Calculated properties

formula; symmetry; case; functional; electronic density of states near the Fermi level (within about 0.4 eV) [states/eV per atom]
Ga₃AlN₃As; Cm; In_Al defect (site 1 of 2), 1 in 4; HISS; 0.010